Calculated properties

Q: What does SG4 give for Te_Cu in CuO (P4_2/mmc) (1 in every 16 substituted) (remark: doubtful: it includes the strain energy of another functional's geometry)?
A: The ΔE_sub is 0.40 eV.

Q: What does SevenNet-l3i5 (machine-learned potential) give for CaZrNb2O8 (I-4m2)?
A: The stiffness matrix element C11 is 203.0 GPa, the stiffness matrix element C12 is 70.98 GPa, the stiffness matrix element C13 is 79.02 GPa, the stiffness matrix element C33 is 254.8 GPa, the stiffness matrix element C44 is -7.40 GPa and the highest phonon frequency at q = 0 for the cell used in the calculation is 878.2 cm-1.

Q: What does r²SCAN+rVV10 give for the (010) surface of Ba2SrAg (Pnma) (16.6 Å film)?
A: The WF is 2.37 eV.

Task: estimate the DFT (PBEsol) result for Ba2Au5As3 (P-4m2) (remark: doubtful: it relaxed to a cell whose proportions differ from the given one's by over 8%).
Answer: electronic density of states near the Fermi level (within about 0.4 eV) 0.328 states/eV per atom

Task: estimate the r²SCAN+rVV10 result for CrBO4 (I-4) (remark: doubtful: it includes the strain energy of another functional's geometry).
Answer: heat of formation -2.03 eV atom⁻¹

Q: What does hybrid DFT (HSE06) give for a (10-10) slab of ScMnGe (P-62m) (22.6 Å thick)?
A: The net magnetic moment μ is 1.22 μB per atom.

Q: What does DFT (r2SCAN) give for a (0001) slab of TaSn2 (P6_422) (14.8 Å thick)?
A: The WF is 4.31 eV.

Q: What does r²SCAN+D3(BJ) give for Ga_Se (q = 0) (site 1 of 3) in InGa3Se3S (R3m) (32-atom supercell) (remark: doubtful: the moment doesn't fit the electron count, so bands are partly filled on this k-mesh)?
A: The total magnetization of the cell is 0.778 μB and the maximum local spin moment is 0.141 μB.

Task: estimate the DFT-LDA result for a (100) slab of SrNi2Sb2 (P4/nmm) (4.5 Å thick) (remark: doubtful: it includes the strain energy of another functional's geometry).
Answer: surface energy 1.02 J m-2

Q: What does DFT-LDA give for TaNi2 (Fmmm)?
A: The electronic density of states near the Fermi level (within about 0.4 eV) is 0.504 states/eV per atom.

Q: What does vdW-DF3-opt1 give for Cu_i (q = 0) in NbWS2Se2 (Cm) (24-atom supercell, referenced to the pure elements) (remark: doubtful: it includes the strain energy of another functional's geometry)?
A: The formation energy is -0.30 eV.

Task: estimate the hybrid DFT (HSE06) result for a (001) slab of La8Al2Ge (C2/m) (6.7 Å thick).
Answer: electronic density of states near the Fermi level (within about 0.2 eV) 0.832 states/eV per atom